Compound; Space group; Functional; Bulk modulus K [GPa]
GaPdO2; P6_3/mmc; r2SCAN meta-GGA; 190
SnSr2; Pnma; r2SCAN meta-GGA; 27
AlMg2BiTe2; P3m1; r2SCAN+rVV10; 41
InCsTe2; I4/mcm; r2SCAN+rVV10; 19